Simulation summary

r2SCAN+rVV10 run on Sr3V2O8(0001) [R-3m]/Al2O3(0001) [R-3c] junction finished: ideal work of separation (W_sep) = 2.01 J/m^2, minimum interfacial distance = 1.80 Å, potential step due to the interface dipole = -1.79 eV
r2SCAN+rVV10 with HSE06 band edges run on Pnma Co2Si(100) on P63mc CdSe(11-20) (remark: this method failed a lab check: a barrier's change between two metals on one substrate) finished: electron barrier height = -0.137 eV, hole barrier height = 1.59 eV
r2SCAN+rVV10 run on P-3m1 Tm2O2S(0001) on P63mc ZnO(0001)A finished: ideal work of separation (W_sep) = 2.01 J/m^2, minimum interfacial distance = 1.99 Å, potential step due to the interface dipole = -0.846 eV
r2SCAN+rVV10 run on Cu3Au(111)/ML SnS2 junction (remark: the sheet didn't stay whole) finished: unrelaxed work of adhesion = 1.47 J/m^2, height of the monolayer above the substrate surface = 2.06 Å, contact work function = 4.78 eV, E_vac(with sheet) − E_vac(without sheet) = 0.353 eV
r2SCAN+rVV10 with HSE06 band edges run on CdP2(100) [Pna21] contacted by Zr(10-10) [P63/mmc] (remark: this method failed a lab check: a barrier's change between two metals on one substrate) finished: electron barrier height = 0.893 eV, hole barrier height = 1.22 eV
r2SCAN meta-GGA run on Cd contact on AlGaSb2(110) finished: interfacial energy γ = 0.469 J/m^2
r2SCAN+rVV10 run on NbSe2/ML WSi2N4 junction finished: unrelaxed work of adhesion = 0.309 J/m^2, height of the monolayer above the substrate surface = 3.36 Å, contact work function = 5.79 eV, E_vac(with sheet) − E_vac(without sheet) = -0.601 eV
r2SCAN+rVV10 run on Fm-3m Cu(110) on R-3m KBiS2(10-14) (remark: this method failed a lab check: work of separation) finished: ideal work of separation (W_sep) = 1.17 J/m^2
r2SCAN+rVV10 with HSE06 band edges run on Ca2SnO4(010) [Pbam] contacted by Cu(111) [Fm-3m] (remark: this method failed a lab check: a barrier's change between two metals on one substrate) finished: electron barrier height = 1.77 eV, hole barrier height = 2.71 eV
r2SCAN+rVV10 run on P42/mnm TaO2(100) on Pnma LaBO3(011) finished: minimum interfacial distance = 2.63 Å, potential step due to the interface dipole = 0.148 eV
r2SCAN+rVV10 run on Ag(110) [Fm-3m]/LiO(10-10) [P63/mmc] junction finished: minimum interfacial distance = 2.11 Å, potential step due to the interface dipole = 1.02 eV
r2SCAN+rVV10 run on Fd-3m NdPt2(100) on P4/nmm WO3(001) (remark: this method failed a lab check: work of separation) finished: ideal work of separation (W_sep) = 2.71 J/m^2
r2SCAN+rVV10 with HSE06 band edges run on Cmcm Ca3VN3(001) on F-43m GaAs(110) finished: ΔEv (Ca3VN3 relative to GaAs) = -0.635 eV, ΔEc (Ca3VN3 relative to GaAs) = -0.0336 eV
r2SCAN+rVV10 run on Th3P4(110) [I-43d]/BP(110) [F-43m] junction finished: ideal work of separation (W_sep) = 1.81 J/m^2, minimum interfacial distance = 1.94 Å, potential step due to the interface dipole = -0.962 eV
r2SCAN+rVV10 with HSE06 band edges run on SnF3(100) [Fm-3m] contacted by NdCd(100) [Pm-3m] (remark: this method failed a lab check: a barrier's change between two metals on one substrate; 4f levels left out) finished: electron barrier height = 0.0984 eV, hole barrier height = 3.87 eV
r2SCAN+rVV10 run on TmNiSb(110) [F-43m]/GaAs(110) [F-43m] junction finished: ideal work of separation (W_sep) = 1.39 J/m^2, minimum interfacial distance = 2.39 Å, potential step due to the interface dipole = -0.818 eV
r2SCAN+rVV10 with HSE06 band edges run on AlSb(110) [F-43m] deposited on LiB3O5(100) [Pna21], coincidence cell 2 finished: ΔEv (AlSb relative to LiB3O5) = 4.52 eV, ΔEc (AlSb relative to LiB3O5) = -2.35 eV
r2SCAN+rVV10 run on SrZrO3(110) [Pm-3m]/ZnSe(110) [F-43m] junction finished: ideal work of separation (W_sep) = 1.13 J/m^2, minimum interfacial distance = 1.93 Å, potential step due to the interface dipole = -0.837 eV
HSE06 + spin-orbit coupling run on InAs/InAs1−xPx (x = 0.75) heterostructure on In0.625Al0.375As(110) finished: ΔEc (InAs0.25P0.75 relative to InAs) = 0.273 eV, ΔEv (InAs relative to InAs0.25P0.75) = 0.439 eV, calculated Eg(InAs) = 0.375 eV, calculated Eg(InAs0.25P0.75) = 1.09 eV
r2SCAN meta-GGA run on Ti5Te4 in I4/m finished: maximum local magnetic moment = 1.19 μB, saturation magnetic polarisation Js = 0.00 T, absolute spin polarisation at the Fermi level = 0.00 %, magnetic energy difference ΔE = E_other − EFM (lowest-energy other order) = -52 meV per magnetic atom
r2SCAN meta-GGA run on AuMg gate on HfO2 (remark: a learned potential made the glass) finished: work function of the metal surface exposed by separating the interface = 3.53 eV, unrelaxed W_sep = 2.04 J/m^2
r2SCAN+rVV10 run on Lu2O3(110) [Ia-3]/AlInP2(112) [P-4m2] [zincblende (110)] junction finished: ideal work of separation (W_sep) = 0.963 J/m^2, minimum interfacial distance = 1.78 Å, potential step due to the interface dipole = -1.69 eV
r2SCAN+rVV10 with HSE06 band edges run on Ta(110)–YF3(010) interface finished: electron barrier height = 3.34 eV
r2SCAN+rVV10 run on TiSe2/ML GeS junction finished: unrelaxed work of adhesion = 0.322 J/m^2, height of the monolayer above the substrate surface = 3.15 Å, contact work function = 5.52 eV, E_vac(with sheet) − E_vac(without sheet) = -0.263 eV
r2SCAN+rVV10 run on Be(0001) [P63/mmc]/CaNb2O6(100) [Pbcn] junction finished: minimum interfacial distance = 2.93 Å, potential step due to the interface dipole = 1.61 eV
r2SCAN+rVV10 with HSE06 band edges run on R-3m BaGeF6(10-10) on I222 Ag2BaSnS4(001) finished: ΔEv (BaGeF6 relative to Ag2BaSnS4) = -6.07 eV, ΔEc (BaGeF6 relative to Ag2BaSnS4) = 1.16 eV
r2SCAN+rVV10 with HSE06 band edges run on Fm-3m MgO(100) on P63mc BeO(10-10) finished: ΔEv (MgO relative to BeO) = 0.480 eV, ΔEc (MgO relative to BeO) = -2.42 eV
r2SCAN+rVV10 with HSE06 band edges run on Al4C3(0001) [R-3m] contacted by CaAg(111) [Cmcm] (remark: this method failed a lab check: a barrier's change between two metals on one substrate) finished: electron barrier height = 0.546 eV, hole barrier height = 1.60 eV
r2SCAN meta-GGA run on Zr2ZnIn3 in Cmmm finished: shear elastic modulus = 56 GPa, elastic modulus = 141 GPa
r2SCAN+rVV10 with HSE06 band edges run on Fd-3m Si(100) on P4/nmm Bi2OS2(001) finished: ΔEv (Si relative to Bi2OS2) = 0.811 eV, ΔEc (Si relative to Bi2OS2) = 0.988 eV
HSE06 with spin-orbit coupling where it matters, at 300 K run on alpha-Ga4GeO8 finished: HSE06 electron DOS mass = 0.29 m₀
r2SCAN+rVV10 run on SrSn(010) [Cmcm]/MoO2(10-1) [P21/c] junction finished: ideal work of separation (W_sep) = 1.58 J/m^2, minimum interfacial distance = 2.33 Å, ΔΦ (SrSn relative to MoO2) = -2.74 eV